compound & case & theory & remark & result \\
\hline
gaseous GaCl2(NMe2) & name: dichloro(dimethylamido)gallium & binary-encounter-Bethe (BEB) theory on Hartree-Fock orbitals with an ωB97M-V threshold & not checked against measurements & k_ion (Maxwellian electrons, kBT = 2 eV) 3.5e-16 m³/s; k_ion (Maxwellian electrons, kBT = 3 eV) 2.8e-15 m³/s; k_ion (Maxwellian electrons, kBT = 5 eV) 1.9e-14 m³/s; k_ion (Maxwellian electrons, kBT = 10 eV) 1.1e-13 m³/s \\
gaseous Pt(C2H4)(CO)2⁻ & doublet, anion of: dicarbonyl(ethylene)platinum & ωB97X-D3(BJ) & - & q_Hirshfeld(Pt) 0.04 e; Hirshfeld charge on the C2H4 ligand -0.38 e; sum of the C and O Hirshfeld charges in each carbonyl ligand -0.33 e; Hirshfeld spin density on Pt 0.25; Hirshfeld spin population on the ethylene ligand 0.08; Hirshfeld spin per CO 0.34 \\